Simulation summary

CH3CNCH3 adsorbed on NiSi(111) exposing both Ni and Si atoms / rev-vdW-DF2 (remark: this method missed its lab check) / formation energy (gas-phase references: CH4, NH3, H2) 1.82 eV
a free-standing (001) film of 6 cation layers cut from polar orthorhombic (Pca21) ZrO2, polar axis c, 1×2 cell, with 2 × (OH⁻ added on the positive face and H⁺ added on the negative face), doped with 1 Ge for Zr per 53 Å² cell, dopants in the middle layers / LDA on r2SCAN+rVV10 geometries (remark: not checked against measurements; sensitive to the arrangement of H; its sign can depend on which middle layer the dopants took) / ΔE_vac(doped) − ΔE_vac(undoped) with ΔE_vac taken as positive minus negative polar face 0.79 eV
hydrogen interstitial (H_i) in amorphous In-Ga oxide with In:Ga = 1:1, N = 180 atoms, sample 7, EF − E_CBM = 0, with respect to ½H2 / HSE06 (relaxed in HSE06) (remark: a learned potential made the glass; not checked against measurements; includes a lasting rearrangement of the glass) / formation energy of a hydroxyl with two nearby trapped electrons at the most stable site in charge state -1 -0.13 eV
monoclinic HfO2(001) on amorphous SiO2, O atom (bonded to 1 Si at 1.66 Å and 2 Hf at 2.16 to 2.35 Å; 3.1 Å from the defect's centre; 0.4 Å into the monoclinic HfO2 from the interface) at an O vacancy (charge +2; 1.8 Å into the monoclinic HfO2 from the interface) in a stack / HSE06 ΔSCF (remark: atoms' shifts narrowly missed their lab check; one small model of the interface; atoms move off their sites) / XPS binding-energy shift of O 1s from the same atom's defect-free value 0.52 eV
amorphous SnO2 / r2SCAN+rVV10 (remark: a learned potential made the glass) / density (ρ) 6.86 g/cm3
Heusler CuRh2Sn [Fm-3m] / r²SCAN (remark: not checked against measurements) / ρ₀λ product (constant mean free path approximation) 13.5 ×10⁻¹⁶ Ω m²
hydrogen-terminated silicon (110) with one hydrogen atom on each outermost silicon atom, O atom (in ClMoO2; bonded to Mo; one of 2 alike) of the adsorbed product of the step Si-H* + MoO2Cl2 → Si-MoO2Cl* + HCl, adsorbed at an areal density of 0.80/nm² / HSE06 ΔSCF on r2SCAN+rVV10 geometries (remark: its lab check passed, but had no case like this; the product may have lower forms; less sure, as electrons probably drifted into a level that the hole pulls down) / O 1s XPS binding energy referred to the vacuum level of the surface before adsorption and calibrated to a single measured peak 535.41 eV
gaseous BH2F⁺, doublet, cation of: fluoroborane / ωB97X-D3(BJ) / zero-point energy EZP 0.461 eV
the gas-phase reaction C6H6 → cyclo[CCHCHCHCHCH] + H / rev-vdW-DF2//PBE0-D3(BJ) / ΔrH(298 K) 464.6 kJ/mol
single Cu atom on suspended h-BN monolayer with a tetravacancy centred on one N whose 6 edge atoms are each terminated by one H, adsorption geometry, 74-atom sheet under periodic boundary conditions / r2SCAN+rVV10 / HOMO energy relative to the vacuum level on the atom's side -4.44 eV / lowest unoccupied eigenvalue aligned to the electrostatic vacuum potential on the atom's side -2.92 eV
gaseous Fe(CO)4⁺, doublet, cation of: tetracarbonyliron / ωB97X-D3(BJ) (remark: a ground state's spin is unsure) / zero-point energy EZP 0.907 eV
the aqueous equilibrium [TeCl2(OH)2(H2O)] + Cl⁻ + H⁺ ⇌ [TeCl3(OH)(H2O)] + H2O / LC-ωPBE-D3(BJ)/SMD//B3LYP-D4 with no outer waters and a literature proton hydration energy (remark: not checked against measurements, and ωB97M-V/SMD's mean absolute error on binding constants is 8.1 log units) / log_10 K (25 °C) 4.1
gaseous Ta(iPr)F4, name: tetrafluoro(isopropyl)tantalum / ωB97M-V//ωB97X-D3(BJ) / C 2p AO contribution to the ionized MO (vertical ionization) 53 % / Ta 5d AO contribution to the ionized MO (vertical ionization) 18 % / H 1s AO contribution to the ionized MO (vertical ionization) 17 % / F 2p AO contribution to the ionized MO (vertical ionization) 4 % / Ta 6s AO contribution to the ionized MO (vertical ionization) 4 % / r_rms of the orbital vacated on vertical ionisation 1.8 Å
Si–O bond cleavage in the borosilicate glass cluster model SiF3–OB(OH)3⁻ by aqueous OH⁻, 3 additional explicit H₂O, etchant at 1 mol L⁻¹, alternative pathway (associative) rather than the lowest found / ωB97M-V/C-PCM//B3LYP-D4 (remark: this method missed its lab check; continuum solvation is poor at so high a charge) / Δ‡G at 25 °C (greatest increase from the reactants or any preceding local minimum) 62.4 kJ/mol
gas-phase dissociative electron attachment e⁻ + GeMe2(OH)2 → GeMe(OH)2 + CH3⁻ / B2GP-PLYP-D3(BJ)//ωB97X-D3(BJ) (remark: not checked against measurements) / 0 K thermochemical limit for the reaction 3.44 eV
aqueous [Co(CH5N)(H2O)5]²⁺, octahedral, quartet, ligand bound by 1 amine N; ligand, in any protonation state: methylamine / ωB97M-V/SMD//B3LYP-D4 with 12 explicit outer waters / Σq_IAO(outer H2O) 0.47 e
the gas-phase dissociation WOCl4(SMe2)⁻ → WCl4(SMe2)⁻ + O / ωB97M-V//ωB97X-D3(BJ) (remark: not checked against measurements; far from the other functionals) / dissociation energy D_0 6.84 eV
product complex for the gas-phase ligand-exchange reaction TiF4 + Al(CH3)3 → Ti(CH3)F3 + Al(CH3)2F, S = 0 / r2SCAN-D4//ωB97X-D3(BJ) (remark: not checked against measurements) / enthalpy relative to the separated reactants at 298 K -126.1 kJ/mol
clean C54-TiSi2(001) slab, C atom (bonded to 2 H, C and S) of intact adsorbed BuSH, adsorbed at an areal density of 0.64/nm² / r2SCAN ΔSCF on r2SCAN+rVV10 geometries (remark: not checked against measurements; the thin slab distorts; the surface is metastable, as it has a lower form) / core-level C 1s binding-energy shift (relative to C bonded to 2 H, C and S in gaseous BuSH, after adding the adsorbate-free surface's work function) -1.77 eV / initial-state part of the C 1s shift (relative to C bonded to 2 H, C and S in gaseous BuSH, after adding the adsorbate-free surface's work function) 0.77 eV / final-state (screening) part of the C 1s shift (relative to C bonded to 2 H, C and S in gaseous BuSH, after adding the adsorbate-free surface's work function) -2.54 eV
the third transition state in the aqueous cleavage of the Si-O bond of Si(OH)F2-OSi(OH)3 (a cluster model of SiO2) by HF2⁻ with NH4⁺, 3 further explicit waters, etchant at 1 mol/L, its parts already together, associative path; at this point: H transfer / ωB97M-V/SMD//B3LYP-D4 / WBI(Si–O_leaving) 0.41 / intrinsic atomic orbital (IAO) charge on the Si center 1.96 e / IAO charge on the leaving O -0.91 e
hexagonal GePd2 [P-62m], relaxed using the r2SCAN functional / r2SCAN + Boltzmann transport with a constant mean free path (remark: this method missed its lab check; the mean Hall coefficient's sign depends on the scattering that is assumed; the bands' parts of the mean Hall coefficient nearly cancel, so unequal scattering could change even its sign) / ordinary RH at 295 K (H ∥ a, low-field limit, negative if electron-like) 4.84 ×10⁻¹⁰ m³/C / RH (ordinary, B → 0, B ∥ c, T = 295 K, negative if electron-like) -2.85 ×10⁻¹⁰ m³/C / direction-averaged ordinary low-field Hall coefficient RH at 295 K (negative for electrons) 2.27 ×10⁻¹⁰ m³/C
the reaction CoCl2(g) → Co(s) + Cl2(g) / ωB97M(2) with measured sublimation enthalpies (remark: the same calculation in ωB97M-V missed its lab check) / reaction enthalpy ΔH at T = 298 K 1.14 eV
the reaction Ru(dmbd)(CO)3* → Ru(CO)3* + dmbd* on Ru(0001) precovered with 1.3 dmbd per nm², 1.59 nm² cell, dmbd: 2,3-dimethylbutadiene / harmonic transition-state theory on RPBE//rev-vdW-DF2 (remark: a ligand is bound by another atom than usual; a lower path may have been missed; only an estimate, as no saddle converged; may be too fast, as any rise to the separated fragments isn't counted) / decadic logarithm of the forward rate coefficient in s⁻¹ at 200 °C 9.0 / decadic logarithm of the forward rate coefficient in s⁻¹ at 300 °C 10.0 / decadic logarithm of the forward rate coefficient in s⁻¹ at 400 °C 10.8
amorphous Ga-Zn mixed oxide with a molar Ga-to-Zn ratio of 1:2, O atom (bonded to 1 Ga and 3 Zn at 1.93 to 2.03 Å), pristine, quenched model 1 / LAK on r2SCAN geometries (remark: such values missed their lab check; a learned potential made the glass) / ¹⁷O C_Q 1.55 MHz